Computed values

cubic Cs2SiF6 (cesium hexafluorosilicate) (Fm-3m), under biaxial strain of -2% in the (111) plane | GW (G0W0@PBEsol) | calculated min. direct gap: 10.83 eV